With rev-vdW-DF2//r²SCAN+rVV10, we obtain for Mo(CO)6 adsorbed on a full inhibitor layer of acetylacetone (enol) (bound by Hacac + NH2* → C5H7O2* + NH3; 3.4 per nm²), less one molecule per cell, on amorphous Si3N4 with 4.3 NH2 and 4.3 NH per nm² (1.16 nm² cell) (remark: not checked against measurements; one patch of a glass that a learned potential made; the slab has a lower form) a molecular adsorption energy (negative if bound) of -0.55 eV.
With rev-vdW-DF2//r²SCAN+rVV10, we obtain for MoO2Cl2 adsorbed on a full inhibitor layer of dichlorodimethylsilane (bound by SiMe2Cl2 + H* → SiC2H6Cl* + HCl; 3.6 per nm²), less one molecule per cell, on amorphous Al2O3 with 7.2 OH per nm² (1.11 nm² cell) (remark: not checked against measurements; one patch of a glass that a learned potential made; the slab has a lower form) a molecular adsorption energy (negative if bound) of -0.54 eV.
Calculations on HfCl4 adsorbed on a full inhibitor layer of 2,2,6,6-tetramethyl-3,5-heptanedione (enol) (bound by Hthd + OH* → C11H19O2* + H2O; 1.7 per nm²) on a-HfO2 with a surface OH coverage of 6.7 per nm² (1.19 nm² periodic slab model) with rev-vdW-DF2//r²SCAN+rVV10 (remark: not checked against measurements; one patch of a glass that a learned potential made) yield a molecular adsorption energy (negative if bound) of -0.35 eV.
With ωB97M-V//r²SCAN+rVV10, we obtain for butanethiol adsorbed on α-cristobalite SiO2(101) with 4.9 single silanols per nm² (1.63 nm² cell) (remark: not checked against measurements) a molecular adsorption energy (negative if bound) of -0.68 eV.
With r²SCAN+rVV10, we obtain for HfCl4 adsorbed on a full inhibitor layer of hexanethiol (bound by HexSH → C6H13S* + ½ H2; 5.7 per nm²) on bare ruthenium(0001) (1.57 nm² periodic slab model) (remark: not checked against measurements) a molecular adsorption energy (negative if bound) of -0.29 eV.
With r²SCAN+rVV10, we obtain for tetrakis(dimethylamido)hafnium adsorbed on a full inhibitor layer of butanethiol (bound by BuSH → C4H9S* + ½ H2; 5.6 per nm²), less one molecule per cell, on bare copper(110) (1.08 nm² periodic slab model) (remark: not checked against measurements) a molecular adsorption energy (negative if bound) of -0.80 eV.
With r²SCAN+rVV10, we obtain for tetrakis(dimethylamido)zirconium adsorbed on a full inhibitor layer of acetylacetone (enol) (bound by Hacac → C5H7O2* + ½ H2; 2.7 per nm²), less one molecule per cell, on bare tungsten(110) (1.48 nm² periodic slab model) (remark: not checked against measurements) a molecular adsorption energy (negative if bound) of -0.91 eV.
With rev-vdW-DF2//r²SCAN+rVV10, we obtain for tricarbonyl(cycloheptatriene)molybdenum adsorbed on amorphous Ta2O5 with 4.7 OH per nm² (1.27 nm² cell) (remark: not checked against measurements; one patch of a glass that a learned potential made; the slab has a lower form) a molecular adsorption energy (negative if bound) of -1.22 eV.
Calculations on tricarbonyl(trimethylenemethane)ruthenium adsorbed on fluorine-terminated TiN(111) with fluorine on every site that the next nitrogen layer would occupy (0.93 nm² periodic slab model) with optB88-vdW//r²SCAN+rVV10 (remark: not checked against measurements) yield a molecular adsorption energy (negative if bound) of -0.50 eV.
With optB88-vdW//r²SCAN+rVV10, we obtain for trimethylamine adsorbed on bare molybdenum(110) (1.12 nm² periodic slab model) (remark: not checked against measurements) a molecular adsorption energy (negative if bound) of -1.23 eV.
With HSE06-D3(BJ)//r²SCAN+rVV10, we obtain for tricarbonyl(trimethylenemethane)ruthenium adsorbed on a full inhibitor layer of acetylacetone (enol) (bound by Hacac + OH* → C5H7O2* + H2O; 2.0 per nm²), less one molecule per cell, on a-TiO2 with a surface OH coverage of 4.1 per nm² (1.46 nm² periodic slab model) (remark: not checked against measurements; one patch of a glass that a learned potential made) a molecular adsorption energy (negative if bound) of -0.88 eV.